Task: estimate the r²SCAN+rVV10 result for tetragonal NbPd3(112)/orthorhombic Gd3GaO6(110) (remark: this method failed a lab check: work of separation).
Answer: work per unit area to separate the interface into two free surfaces 1.77 J/m^2

Q: What does r²SCAN+rVV10 give for Ca(001) on ScB2(10−11) (aluminium diboride structure)?
A: The reversible work per unit area to separate the interface into two free surfaces is 1.73 J/m^2, the W_adh (upper limit 2 × metal surface energy) is 1.10 J/m^2, the wetting angle is 0 deg and the interfacial distance is 2.20 Å.